Simulation summary

When HfPtS4 (#10) is calculated with LDA (VWN), the hole mass (harmonic mean over directions) is 0.555 m_e. When a 2D sheet of Sc2SeTe2 (+2% in-plane uniaxial strain perpendicular to the shortest lattice vector) is calculated with optB88-vdW, the hole mass (harmonic mean over directions) is 0.193 m_e, the energy relative to the unstrained cell is 2.702 meV/atom and the uniaxial stress, positive in tension is 1.503 N/m. We ran DFT-PBEsol on BaAl2ZrO6 (#155) and found that its hole mass (harmonic mean over directions) is 1.028 m_e. We ran DFT-PBEsol on Ba2CaWO6 (#87) ((110)-plane biaxial strain: -1.5%) (remark: doubtful) and found that its hole mass (harmonic mean over directions) is 2.241 m_e. When GeSiO4 (#9) is calculated with DFT (LDA) (remark: doubtful), the hole mass (harmonic mean over directions) is 6.960 m_e. Experiment gives MgSiO3 (Ca-poor pyroxene) a shear modulus of 76 GPa. Experiment gives MgSiO3 (phase not stated) a Young's modulus of 90 GPa (ceramic). We ran DFT-PBE on LiNbO3-type MgSiO3 and found that its hole mass (harmonic mean over directions) is 1.832 m_e, its shear modulus (Hill average) is 137.6 GPa, its Young's modulus (Hill average) is 339.8 GPa, its elastic constant C11 is 445.6 GPa and its elastic constant C12 is 148.1 GPa. We ran DFT (LDA) on Mg2ZnO3 (#187) and found that its hole mass (harmonic mean over directions) is 1.629 m_e. When t-HfO2 ((001)-plane biaxial strain: -1%) is calculated with SCAN (remark: doubtful), the hole mass (harmonic mean over directions) is 1.232 m_e. Measurements on GaP (F-43m) find a hole mass of 0.6 m_e (weighted average). When wurtzite GaP (#186) is calculated with DFT-PBEsol, the hole mass (harmonic mean over directions) is 0.257 m_e. We ran DFT-PBE on NaLiNb2O6 (#146) ([0001], [11-20] shear strain component = +1.5%) and found that its hole mass (harmonic mean over directions) is 2.756 m_e, its energy relative to the unstrained cell is 0.263 meV/atom and its shear stress is 0.476 GPa. We ran DFT-PBE on PbGe4SiN8 (#12) (remark: doubtful) and found that its hole mass (harmonic mean over directions) is 0.762 m_e. We ran DFT-PBE on AsAl2BN4 (#6) ((001)-plane biaxial strain: +0.75%) and found that its hole mass (harmonic mean over directions) is 1.279 m_e, its energy relative to the unstrained cell is 1.379 meV/atom and its mean in-plane stress, positive in tension is 3.135 GPa.